Computed values

| formula | symmetry | case | method | remark | result |
|---|---|---|---|---|---|
| antimony oxysulfide (Sb2OS2) | - | isolated sheet, uniaxial ΔL/L0 = +1.2% along the in-plane direction orthogonal to a shortest lattice vector | MACE-MPA-0 (machine-learned potential) | - | strain energy per atom 0.418 meV atom⁻¹; 2D uniaxial stress σ (positive in tension) 0.261 N/m |
| cubic Laves phase lanthanum dialuminide | Fd-3m | - | GGA-PBEsol | doubtful | DOS near EF (about ±0.2 eV) 0.641 states/eV per atom |
| potassium osmium molybdenum oxide K2OsMoO6 | P4/mmm | - | HSE | - | computed energy gap 0.0 eV |
| MgZn intermetallic | Pm-3m | - | r²SCAN | - | DOS near EF (about ±0.2 eV) 0.305 states/eV per atom; average band velocity magnitude at EF 13.33 10⁵ m/s |
| TaNbW2S8 | Pm | - | r²SCAN | - | volume 19 A^3/atom |
| magnesium cadmium zinc oxide Mg3CdZn2O6 | Cm | ε_biax = +2.4% in the (001) plane, all other strains zero | PBEsol+D3 | - | computed smallest valence-to-conduction band gap at the same k-point 1.470 eV |
| barium strontium indium arsenide BaSrIn2As2 | Pm | - | GGA-PBEsol | - | average In-site bond length (3 nearest neighbors) 2.805 Å |
| gallium aluminum indium phosphide Ga6AlInP8 | Pm | uniaxially strained by -1.6% along [010] | GGA-PBE | - | electron effective mass m* 0.12 m_0 |